DFT results

PBE0@PBE predicts that the (11-20) surface of MgZnSe2 (P3m1) (6.1 Å film) has an ionization potential (IP) of 7.02 eV. DFT (LDA) predicts that Pb on the Al site in C15 yttrium dialuminide (1 out of 16) (remark: doubtful: it includes the strain energy of another functional's geometry) has a substitution energy E_sub of 0.60 eV. DFT (PBEsol) predicts that HfN2Nb (P4/mmm, tetragonal) (remark: doubtful: the cell and its end members may not have kept one structure) has a HfN–NbN mixing energy (Fm-3m endmembers as reference) of 6.451 meV atom⁻¹. SCAN predicts that PtPdSi2 (Pm) has an electronic DOS in a window of about ±0.4 eV centered on the Fermi energy of 0.236 states/eV per atom.